DFT results

compound, system, theory, remark, transition level above valence band of Si (+2/0) [eV], transition level below conduction band of Si (+2/0) [eV], transition level above valence band of amorphous SiO2 (+2/0) [eV], transition level below conduction band of amorphous SiO2 (+2/0) [eV], transition level above valence band of amorphous HfO2 (+2/0) [eV], transition level below conduction band of amorphous HfO2 (+2/0) [eV]
O vacancy near the interface of HfO2 on SiO2 on Si(001), "site bound to 3 Hf in a-HfO2, 1.6 Å away from interface 2, the first between SiO2 and HfO2", HSE06, one site in one model; one charge is only metastable; the glass itself may hold the carrier; the defect moves or rebonds away from this site; a lower structure may be missing; this method missed its lab check, 1.45, -0.32, 4.95, 2.52, 4.64, 0.91